{"formula": "reaction Al(C2H5)3* → Al(C2H5)2* + C2H5* on Al/Ni-terminated NiAl(110) precovered with 5.3 C2H5 per nm²", "case": "A = 0.94 nm²", "xc": "rev-vdW-DF2", "remark": "this method missed its lab check on clean surfaces' barriers; counts from the reactant's rearranged layer; the top may be too high, as its layer is in a higher form than the reactant's; it binds differently on the clean surface", "ΔE_a,app (covered − clean), with gas-phase reference states [eV]": 2.13}